First-principles data

At the MS-B86bl level, Ta₂AsP (Imm2) (Imm2 ordering, 33% unlike pairs) (remark: doubtful: it includes the strain energy of another functional's geometry) shows a total energy minus that of the Imm2 configuration in which 17% of pairs are unlike of -1.224 meV atom⁻¹.